Computed values

## Zr7AgGa2 in P4/mmm, (100) surface
GGA-PBEsol results
surface energy: 1.78 J/m2

## rhombohedral BaSn$_2$Bi (11-20) surface in R-3m
r²SCAN+rVV10 results
surface energy: 0.59 J/m2

## Mo2Tc2C3 in P-6m2, (10-12) surface
r2SCAN meta-GGA results
surface energy: 3.46 J/m2

## trigonal MoAlSi (2-1-11) surface in P3$_2$12
r2SCAN meta-GGA results
surface energy: 2.15 J/m2

## tetragonal SrPbTe$_2$ (110) surface in P4/mmm
r²SCAN+rVV10 results
surface energy: 0.38 J/m2

## monoclinic Be$_8$BCl$_3$F$_{16}$ (100) surface in P2
r2SCAN meta-GGA results
surface energy: 0.01 J/m2

## hexagonal Ta$_5$Os$_8$Ir$_{27}$ (0001) surface in P-6m2
r2SCAN meta-GGA results
surface energy: 2.41 J/m2

## monoclinic Ga$_2$Al$_2$GeSb$_2$Te (101) surface in C2
r²SCAN+rVV10 results
surface energy: 0.77 J/m2

## monoclinic Mg$_3$Zn$_5$Pt$_4$O$_{16}$ (001) surface in Cm
r2SCAN meta-GGA results
remark: may be polar
surface energy: 1.48 J/m2

## AlB2-type MgB$_2$ (0001) surface in P6/mmm
r²SCAN+rVV10 results
surface energy: 2.27 J/m2

## tetragonal MgCuAs (110) surface in P4/nmm
r2SCAN meta-GGA results
surface energy: 0.72 J/m2

## Tl4Sr3O5 in C2/m, (100) surface
r2SCAN meta-GGA results
surface energy: 0.08 J/m2

## hexagonal NiAg$_4$Sn$_4$ (20-21) surface in P-6m2, without spin polarization
r2SCAN meta-GGA results
surface energy: 0.79 J/m2

## tetragonal ZrRuTe (001) surface in P4/nmm
r2SCAN meta-GGA results
surface energy: 0.07 J/m2

## monoclinic Na$_2$MgSnSi$_4$O$_{12}$ (100) surface in C2
r2SCAN meta-GGA results
surface energy: 1.40 J/m2

## Mo3B2S9 in P-62m, (11-23) surface
r²SCAN+rVV10 results
remark: may be polar
surface energy: 1.16 J/m2